Simulation summary

We ran DFT-r2SCAN on Cu₅Ag₂ [R-3m] and found that its E_f is 0.11 eV per atom.
When Co₃Cr₅ [Cmmm] is calculated with DFT-PBEsol, the lowest optical-branch frequency at the BZ center (negative for an imaginary mode) is 115.2 cm^-1.
We ran DFT-HSE06 on W₃MoBa₆O₁₈ [R3] and found that its calculated lowest direct band-gap energy E_dir is 4.594 eV.
We ran DFT-r2SCAN on GaIn₃As₃Sb [Amm2] (on the lattice of In3GaP3Sb) and found that its bulk modulus B is 79 GPa.
When Cu₅PO₄Te [P4/nmm] is calculated with DFT-HSE06, the calculated density is 6.013 g/cm3, the average nearest-neighbor distance ⟨dNN⟩ is 1.911 angstrom, the a-axis lattice constant is 6.657 angstrom, the c lattice constant is 6.734 angstrom and the first-shell ⟨d⟩ at the Cu site is 2.198 angstrom.
When PdNa₂O₃ [C2/m] is calculated with QSGW, the calculated lowest direct band-gap energy E_dir is 3.791 eV.
When Ga2AlB2As5 [Imm2] is calculated with DFT-HSE06, the calculated bandgap is 1.15 eV.
When Fe3GaZn2 [P4/mmm] is calculated with MACE-MPA-0 (machine-learned potential), the E_f is 0.05 eV per atom.
We ran PET-MAD-S 1.6 (machine-learned potential) on Pb₃GeSe₄ [Pm] (P1 order) (remark: doubtful: it includes the strain energy of another functional's geometry) and found that its energy relative to the Pm ordering is 2.784 meV per atom.
We ran TASK on RhNaSe₂ [R-3m] and found that its direction-averaged hole mass mh (harmonic mean) is 1.336 m_0.
We ran DFT-r2SCAN on BiPb₄SbBr₂ [Imma] and found that its calculated density is 8.010 g/cm3, its average nearest-neighbor distance ⟨dNN⟩ is 3.195 angstrom, its a-axis lattice constant is 9.194 angstrom, its unit-cell edge length b is 13.05 angstrom and its c lattice constant is 9.117 angstrom.
We ran DFT-r2SCAN on Ga₂MgSe₃Te [P1] (P1 order with 42% unlike pairs) and found that its direction-averaged hole mass mh (harmonic mean) is 0.462 m_0 and its energy per atom referenced to the P1-ordered phase with 50% unlike pairs is 3.995 meV per atom.